Simulation summary

With MS-PBEl, we obtain for Sc2NiRuGa2 [Pmma] (1 + 1 superlattice) an average DOS within approximately ±0.4 eV of the Fermi level of 0.739 states/eV per atom.